DFT results

formula  system  theory  remark  EB(Ge 2p, with defect) − EB(Ge 2p, same atom without defect) [eV]
pseudomorphic Si0.5Ge0.5/Si(001)  Ge atom (bonded to 2 Si at 2.41 to 2.49 Å and 1 Ge at 2.47 Å; 2.0 Å from the defect's centre; 6.2 Å into the Si0.5Ge0.5 from the interface) at a Ge vacancy (charge -1; spin moment 1 μB; 4.9 Å into the Si0.5Ge0.5 from the interface) in a stack  r²SCAN ΔSCF on HSE06 geometries  atoms' shifts narrowly missed their lab check; one small model of the interface; the mean of any spin-split line  -0.83